Calculations on cesium nickel aluminum oxide (Cs₄NiAl₃O₈) (#81) with r²SCAN yield a ΔHf of -2.4 eV per atom.